When a free-standing (101) film of 4 cation layers cut from polar orthorhombic (Pca21) HfO2 (polar axis c, with 3 H2O taken up on each face and 1 × (H⁺ taken off on the positive face and H⁺ added on the negative face) per 36 Å² cell) is calculated with one-shot HSE06 on r²SCAN+rVV10 orbitals and geometries (remark: not checked against measurements), the surface energy γ (mean of both faces, relative to the crystal and free H2O at 0 K) is -0.03 J/m², the relative energy (references: bulk monoclinic P21/c and free H₂O, 0 K) is 53.4 meV per cation, the parent bulk phase energy with the monoclinic (P21/c) bulk set to zero is 71.9 meV per cation and the H₂O adsorption energy per cell relative to the bare film (negative = favorable) is -8.292 eV.
When a pair of neutral K and Ta atoms in vacuum (head-on approach along the lowest potential curve found, at the stated c.m. energy) is calculated with scalar-relativistic CCSD(T) (remark: not checked against measurements), the classical turning point at 300 eV is 0.839 Å and the classical turning point at 1000 eV is 0.602 Å.
We ran transition-state theory on rev-vdW-DF2//r²SCAN+rVV10 on the reaction [C6H13S]* + Hf(NMe2)4 → NMe2* + [C6H13S]Hf(NMe2)3 (Hf(NMe2)4 = tetrakis(dimethylamido)hafnium) at a full inhibitor layer of hexanethiol (bound by HexSH → C6H13S* + ½ H2; 6.1 per nm²), less one molecule per cell, on bare W(110) (1.48 nm² cell, gas at 10 Pa) (remark: not checked against measurements; from a constrained structure, not a true saddle; the final products' energy is unknown; the reference layer relaxed to a lower form; with estimated vibrations) and found that its log10 of net reaction events per site per second at 150 °C, disregarding competing reactions is -81.6, its log10 of net reaction events per site per second at 250 °C, disregarding competing reactions is -67.3 and its log10 of net reaction events per site per second at 350 °C, disregarding competing reactions is -57.5.
When the reaction Ru(CO)₃(PF₃)(g) + e⁻ → Ru(CO)₃⁺(g) + PF₃(g) + 2e⁻ is calculated with r²SCAN-D4//ωB97X-D3(BJ) (remark: not checked against measurements), the Eth (thermochemical, 0 K) is 9.45 eV.
When interstitial Co diffusion in NbN in P-6m2 is calculated with RPBE on r²SCAN geometries (remark: not checked against measurements), the migration barrier in all three dimensions is 3.43 eV and the solution energy at the highest saddle point, relative to bulk Co is 9.16 eV.
When a N_O-Ga_Si pair in alpha-quartz SiO₂ (charge -1, spin 1/2, about C1 symmetry, nucleus: Ga with 3 O at 1.81 Å and 1 N at 1.87 Å, part of the defect, 1.87 Å from the atom with the most spin) is calculated with PBEsol on HSE06 geometries, the ⁶⁹Ga quadrupole coupling constant is -14.2 MHz and the spin-up minus spin-down electron count in the atom's Voronoi cell is 0.003 electrons.
We ran r²SCAN+rVV10 on lone Hf atom on a substrate-free pristine 1H-WS₂ single layer (saddle-point geometry for through-sheet diffusion) and found that its normal distance to the central plane of the 2D layer is 0.51 Å, its QTAIM charge of Hf is 1.70 e, its Hirshfeld spin moment of Hf is 0.04 μB, its M_tot is 0 μB, its shortest Hf-S distance is 2.33 Å and its shortest Hf-W distance is 2.54 Å.
When the surface reaction CCH₂CH₂CCCH₂CHC(ads) + O(ads) → CCH₂CH₂CCCHCHC(ads) + OH(ads) on Ru(0001) is calculated with rev-vdW-DF2 (remark: not checked against measurements), the ΔrE for separately adsorbed species is 0.57 eV.
When pyridine adsorbed on chlorinated rutile TiO2(110), with 2.6 terminal Cl and 2.6 bridging Cl per nm² (not dissociated, surface concentration 0.87E14 cm-2) is calculated with r²SCAN+rVV10, the Bader charge on the adsorbate (net, positive for electron loss) is 0.13 e and the vacuum level shift upon adsorption is -1.00 eV.
When an In atom (neighbours O at 2.08, 2.13, 2.15, 2.24 and 2.26 Å; nearest metal Zn at 3.05 Å; 5.62 Å from the defect) at an O vacancy (charge +1; the missing O was bonded to 2 In and 2 Zn; nearest metals In at 2.0 Å, Zn at 2.2 Å, Zn at 2.6 Å, In at 3.2 Å and In at 3.5 Å) in amorphous phase of In-Ga-Zn-O with 4:2:3 cation stoichiometry is calculated with r²SCAN (remark: not checked against measurements; a learned potential made the glass; it may ionize in a larger cell; this method's Ga and In couplings were 30 to 70% too small in two measured radicals; the isotropic part lacks core polarization; this form is never the stable one in HSE06), the ¹¹⁵In Fermi contact hyperfine coupling is 377 MHz, the ¹¹⁵In A-tensor principal value (smallest by absolute value) is 366 MHz, the second-strongest principal hyperfine coupling to the indium-115 nucleus is 368 MHz and the strongest principal hyperfine coupling to the indium-115 nucleus is 396 MHz.
We ran optB88-vdW//r²SCAN+rVV10 on MoCl5 adsorbed on a full inhibitor layer of acetylacetone (enol) (bound by Hacac + OH* → C5H7O2* + H2O; 2.8 per nm²), less one molecule per cell, on Co native oxide surface model: wurtzite CoO(0001), 5.7 OH/nm², all bridging (slab cell with a surface area of 1.40 nm²) (remark: not checked against measurements; a surface atom is drawn up, over an unknown barrier; includes a rearrangement of the surface; its electronic state is in doubt; this method nearly closes the oxide's gap) and found that its adsorption energy for molecular (undissociated) adsorption, negative if favourable is -4.37 eV.
We ran DD-PBE0 on HSE06 geometries on Al on Zn's site next to a vacancy of In in InGaZnO4 in P2/m (Ga and Zn ordered in rows, charge -1, spin 1/2, on the In site with 6 O at a mean 2.19 Å, about Cs symmetry, nucleus: In with 6 O at 2.15 to 2.22 Å, 3.83 Å from the atom with the most spin) and found that its e²Qq/h of ¹¹⁵In is 148 MHz and its spin-up minus spin-down electron count in the atom's Voronoi cell is 0.000 electrons.
When one Ar atom in vitreous Si₃N₄ is calculated with transition-state theory on rev-vdW-DF2 on r²SCAN+rVV10 geometries (remark: not checked against measurements; a learned potential made the glass; uncertain by an order of magnitude or more; a real film may be far more permeable; in some cells a lower path may be missing, or the gas only turns or shifts at the saddle, or counted from a lower form of the glass), the median log10 gas permeability over 5 cells (mol·m⁻¹·s⁻¹·Pa⁻¹, dilute limit, 25 °C) is -133.2, the median log10 gas permeability over 5 cells (mol·m⁻¹·s⁻¹·Pa⁻¹, dilute limit, 200 °C) is -89.3, the median log10 gas permeability over 5 cells (mol·m⁻¹·s⁻¹·Pa⁻¹, dilute limit, 400 °C) is -67.1 and the median log10 gas permeability over 5 cells (mol·m⁻¹·s⁻¹·Pa⁻¹, dilute limit, 900 °C) is -44.6.
We ran r²SCAN+rVV10 on Hf(NEtMe)4 adsorbed on a free monolayer of WSe2 (not dissociated, surface concentration 0.66E14 cm-2) (remark: not checked against measurements) and found that its ΔE_ads (negative means binding) is -0.86 eV.
We ran rev-vdW-DF2 on the H-transfer step from adsorbed CH₂CHCH to the Ir(211) surface, CH₂CHCH* → CH₂CHC* + H* and found that its length of the breaking C-H bond in the transition state is 1.45 Å, its modulus of the imaginary harmonic frequency of the transition structure on a rigid slab is 757 1/cm, its net Bader charge on the adsorbate in the activated complex is -0.39 e and its zero-point energy correction to the forward activation energy is -0.15 eV.
When polar orthorhombic ZrO₂ with Te substituting for 6.25% of the cations (fully relaxed, one Zr₃₀Te₂O₆₄ SQS, uniform switching through the tetragonal P4_2/nmc structure) is calculated with r²SCAN (remark: the same calculation in r2SCAN+rVV10 missed its lab check; real films switch at far lower fields), the intrinsic Ec from the steepest slope of the path (forward) is 16.3 MV/cm and the intrinsic switching field from the maximum slope of the energy path, backward is 17.2 MV/cm.